Simulation summary

With PBEsol + defect scattering theory, we obtain for CuAl [C2/m] (cell with β = 125°) (remark: not checked against measurements) a specific residual resistivity of excess Cu accommodated as Cu_Al antisites on 2d sites (dilute limit) of 2.68 uOhm cm.